Within transition-state theory on optB88-vdW//r2SCAN+rVV10, the reaction [C2H3O2]* + Ru(C6H6)(chd) → [C2H3O2]Ru(C6H6)* + chd (Ru(C6H6)(chd) = (benzene)(1,3-cyclohexadiene)ruthenium) at a full inhibitor layer of acetic acid (bound by AcOH → C2H3O2* + ½ H2; 5.6 per nm²) on clean TiN(100) (10 Pa gas pressure, 1.78 nm² cell) (remark: not checked against measurements; a higher saddle may lie on the way; a spectator ligand has slipped on or left its metal; from a constrained structure, not a true saddle; the constraint may raise the top; with estimated vibrations) is found to have a common logarithm of the rate coefficient for the reverse process (per second) at 250 °C of 2.4.
Within LDA, AA-stacked bilayer MoSe<sub>2</sub> (parallel, AbA AbA) (P = 0.5 GPa along the layer normal, ABC notation starting at the bottom, uppercase for anion sites) (remark: not checked against measurements) is found to have a relative stacking enthalpy (AbA BcB set to zero) of 95.57 meV per unit cell and a vertical distance between the nearest atomic planes of adjacent layers of 3.699 angstrom.